First-principles data

Within DD-PBE0, H interstitial in low-density amorphous InGaZnO₄ (5.53 g/cm³) (168-atom supercell, sample 2) (remark: a learned potential made the glass; not checked against measurements) is found to have a charge transition level ε(+1/-1) below the CBM using the lowest-energy site of each charge state (-1 state restricted to the hydride) of -0.42 eV and a (+1/-1) charge transition level below the conduction band minimum, between the most stable site of each charge state of -0.15 eV.